elementary step Si3H8* + * → SiH3SiH2SiH2* + H* on Mo3Si(110) with Si termination
functional: harmonic transition-state theory on r²SCAN+rVV10//rev-vdW-DF2
remark: the same calculation in rev-vdW-DF2 missed its lab check on barriers; it probably has a faster way to split
log10 of the forward rate constant in s⁻¹ (200 °C): 11.6
log10 of the forward rate constant in s⁻¹ (300 °C): 12.0
log10 of the forward rate constant in s⁻¹ (400 °C): 12.2
log10 of the reaction probability per collision from the gas (300 °C): 0.0

beta-Si3N4 (P63/m), Re on Si's site, net spin 2 μB at charge +1 and 1 μB at charge 0
functional: r²SCAN + one-dimensional multiphonon theory with HSE06 coupling
remark: other routes probably dominate; such values missed their lab check badly, and real capture can be far faster
direct multiphonon capture cross-section at 300 K (hole capture at charge 0): 2.3e-19 cm²

transition state (TS) of the reaction Si(CH3)3(OCH3)(g) + B(OH)(OSiH3)2(g) → Si(CH3)3(OB(OSiH3)2)(g) + CH3OH(g), singlet path; second reactant: a molecular model of boron's hydroxyl; surface modeled: silica
functional: ωB97X-D3(BJ)
magnitude of the imaginary frequency: 187 cm-1
total Hirshfeld charge on the first reactant's atoms: 0.19 e

180° domain wall on the (110) plane of Pca2_1 Hf0.5Zr0.5O2, with the tetragonal pattern reversed and the polar layers in register, cations ordered in planes that alternate along c
functional: HSE06 on r²SCAN+rVV10 geometries
remark: not checked against measurements
wall energy: 202.2 mJ/m²
barrier for the whole wall to move one step (with oxygen crossing the cation plane): 54.4 mJ/m²

rutile TiO2 supercell (8 formula units) with 1 Hf substituting for Ti, coherent (110) epitaxy on SnO2, film space group P1, axes as in ideal rutile, chosen so that a ≤ b
functional: PBEsol
remark: not checked against measurements; functionals give different space groups; for one orientation of the dopants; undoped rutile TiO2 comes out much too soft; includes local shifts around the defects
mean polar displacement of Ti along a: 0.019 Å
mean polar displacement of Ti along b: 0.029 Å
mean polar displacement of Ti along c: 0.145 Å

CH3NHC(ads) → CH2NHC(ads) + H(ads) on the Ni(111) surface
functional: RPBE//rev-vdW-DF2
activation barrier from the adsorbed reactant: 1.57 eV

amorphous InGaZnO4 generated with a cooling rate of 3 K/ps, O atom (bonded to 2 In, 1 Ga and 1 Zn; to 2 In and 1 Ga without the defect; 2.16 Å from the defect) at an O vacancy holding one H (charge -1; as H on metal; the missing O was bonded to 2 In and 1 Zn; nearest metals In at 1.8 Å, In at 1.8 Å, Zn at 2.0 Å, Ga at 3.0 Å and Ga at 3.4 Å)
functional: r2SCAN
remark: such values missed their lab check; a learned potential made the glass; metals trap two of the electrons, and in HSE06 such forms are almost never as stable as charge +1
quadrupole coupling C_Q of ¹⁷O: 3.22 MHz
field-gradient asymmetry η: 0.53

H* on Mo(110) with 7.1 pre-adsorbed Cl* per nm², slab cell with a surface area of 1.12 nm²
functional: r²SCAN+rVV10//rev-vdW-DF2
remark: the same calculation in rev-vdW-DF2 missed its lab check on clean surfaces
formation energy (against H2(g)): -0.34 eV
change in adsorption energy from the clean surface (positive if weaker): 0.47 eV

MoO2Cl2 on the 2×1 Si(100) surface, each dimer half OH- and half H-terminated, with the OH ends all on one side of the row, molecular adsorbate, areal density 0.85 nm⁻²
functional: ωB97M-V//r²SCAN+rVV10
remark: not checked against measurements; at best metastable, as a reacted form is lower in r2SCAN+rVV10
adsorption energy (negative if bound): -0.96 eV

amorphous multicomponent oxide with In, Ga and Zn cations in a mole ratio of 1:3:6, O atom (bonded to 2 In and 1 Zn; 3.19 Å from the defect) at interstitial H (charge +1; as a hydroxyl; nearest metals Ga at 2.4 Å, In at 2.6 Å, In at 2.6 Å, Zn at 2.7 Å and Zn at 2.9 Å)
functional: HSE06 on r²SCAN geometries
remark: such values missed their lab check; a learned potential made the glass
quadrupole coupling C_Q of ¹⁷O: 5.02 MHz

Rh(cyclo[CH2CH2CHCHCH2CHCHCH])(EtCp) adsorbed on Rh(211)
functional: optB88-vdW//rev-vdW-DF2
remark: the same calculation in rev-vdW-DF2 missed its lab check; some starts fell apart, so it may be short-lived
formation energy (against Rh(s), CH4(g) and H2(g)): 11.32 eV

4H-SiC, carbon–fluorine complex (CSi–FC), charge-state-specific ground-state geometry
functional: HSE06
remark: not checked against measurements
transition level above valence band (+1/0): 2.02 eV
pressure coefficient of the transition level's height above the valence band (+1/0): 1 meV/GPa
pressure coefficient of the transition level's depth below the conduction band (+1/0): 1 meV/GPa

adsorbate-free monoclinic WO3(001) surface, ordered monolayer of the amine C10H6F17N (R-NH2 → RNH2*, R = 1H,1H,2H,2H-perfluorodecyl)
functional: optB88-vdW on rev-vdW-DF2 geometries
remark: not checked against measurements; a small difference, which magnifies errors
reaction energy per added molecule (on going from 1.84 to 3.69 per nm², negative if favourable): -2.7 eV

(La, Al) co-substituted perovskite SrTiO3 (1 La on Sr sites and 1 Al on Ti sites per 4 formula units), lowest arrangement found, (001) film clamped to the lattice of SrVO3, space group P2, pseudocubic axes a ≤ b, single domain at 0 K and fixed strain
functional: r²SCAN+rVV10 with PBEsol's Born charges and ε∞
remark: this method missed its lab check; for one orientation of the dopants; r2SCAN+rVV10 missed a lab check of how strain shifts anatase's soft mode; omits the quantum motion that keeps real SrTiO3 non-polar
polarization induced by 1 MV/cm (normal to the film, in the softer sense): 6.01 μC/cm²
energy density stored at 1 MV/cm (normal to the film, in the softer sense): 2.94 J/cm³

O vacancy plus added NH near the interface between amorphous HfO2 and the amorphous In2O3 beneath it, z = 2.4 Å into amorphous In2O3, with z = 0 at interface 1
functional: HSE06
remark: one site in one model; shallow levels aren't counted; the passivant doesn't stay bonded at the defect; includes a wider rearrangement of the stack; its depth differs with its charge
stable charge with the Fermi level at the VBM of amorphous In2O3: 4 e
stable charge with the Fermi level at the CBM of amorphous In2O3: 0.00 e

gaseous TaF3Cl⁻, singlet, anion of: chlorotrifluorotantalum
functional: ωB97X-D3(BJ)
Ta-F distance (center to ligand): 1.911 Å
Ta-Cl distance: 2.386 Å
smallest Cl-Ta-F angle: 90 degrees
largest Cl-Ta-F angle: 180 degrees
smallest F-Ta-F angle: 90 degrees
largest F-Ta-F angle: 180 degrees

ZrO2 + 12.5 at.% Lu (cation basis), orthorhombic Pbca, antipolar, with 3.12% of O sites empty to balance the dopant charge, zero stress, one Zr28Lu4O62 special quasirandom structure (SQS)
functional: LDA
remark: not checked against measurements
energy relative to the polar Pca21 phase: -10.0 meV per formula unit

gaseous IrClBr⁺, quintet, cation of: bromochloroiridium
functional: ωB97M-V//ωB97X-D3(BJ)
remark: a ground state's spin is unsure
electronic energy of the triplet relative to the quintet: 0.12 eV

amorphous SiO2 surface bearing 4.1 OH groups per nm², reaction [C4H7O2]* + Mo(CO)6 → [C4H7O2]Mo(CO)5* + CO at a full inhibitor layer of butanoic acid (bound by nPrCOOH + OH* → C4H7O2* + H2O; 3.4 per nm²), 1.45 nm² supercell, gas pressure 10 Pa
functional: transition-state theory on optB88-vdW//r²SCAN+rVV10
remark: not checked against measurements; an unconfirmed saddle; one patch of a glass that a learned potential made; the separated products may be too high; the slab has a lower form; with estimated vibrations
log10 of the net rate per site in s⁻¹, ignoring competing reactions (150 °C): -2.0
log10 of the net rate per site in s⁻¹, ignoring competing reactions (250 °C): -1.6
log10 of the net rate per site in s⁻¹, ignoring competing reactions (350 °C): -1.3

baddeleyite (ZrO2), fluorine–hydrogen complex (F_{i}–H_{i}), charge 0, atom: Zr with 7 O at 2.06 to 2.37 Å and 1 F at 2.35 Å, 2.4 Å from the defect
functional: PBEsol ΔSCF on r²SCAN geometries
remark: such values missed their lab check, which had only other elements
core-level Zr 3d binding-energy shift (relative to the perfect crystal): 0.26 eV

Al3Nb (I4/mmm), randomly located oxygen interstitial defects (O_i), D0_22 phase, defect concentration 6.2 per 100 lattice sites, no lattice vibrations, isotropic average
functional: PBEsol + Kubo-Greenwood
remark: not checked against measurements; over 15% unsure, as the sampled cells differ; the extrapolation to zero broadening is over 20% unsure; the cells have too few levels near the Fermi level for a sure extrapolation; the true value may be far higher, owing to localization; the host has few or slow carriers, so it may be off severalfold
residual resistivity: 426 μΩ cm
residual resistivity per defect concentration: 68 μΩ cm per % of sites

clean (0001) face of Al2O3 in the alpha phase, N atom (bonded to 2 C and W, and to Al of the surface; one of 2 alike) of intact adsorbed W(NtBu)2(NMe2)2, θ = 0.73 nm⁻²
functional: r²SCAN ΔSCF on r²SCAN+rVV10 geometries
remark: its lab check passed, but had no case like this
core-level N 1s binding energy (from the vacuum level of the adsorbate-free surface, calibrated to one measured line): 404.05 eV

TiO2 (rutile), (111) film at -3% biaxial strain, space group Cm, the ideal rutile cell's axes a ≤ b, single domain at 0 K and fixed strain
functional: PBEsol
remark: the same calculation in r2SCAN+rVV10 missed its lab check; functionals disagree on how polar it is; seems to include a switch that may be irreversible; the cell is polar, so this may be a frozen ferroelectric's response; r2SCAN+rVV10 missed a lab check of how strain shifts anatase's soft mode; undoped rutile TiO2 comes out much too soft
polarization induced by 1 MV/cm (normal to the film, in the softer sense): 55.37 μC/cm²
energy density stored at 1 MV/cm (normal to the film, in the softer sense): 4.95 J/cm³

clean TiN (100) facet, reaction BuCN → C5H8N* + H* (by C-H scission, on the surface's metal atoms; BuCN = pentanenitrile), in-plane cell area 1.16 nm²
functional: RPBE//r²SCAN+rVV10
remark: not checked against measurements
reaction energy (from the separated reactants to the adsorbed products): 0.75 eV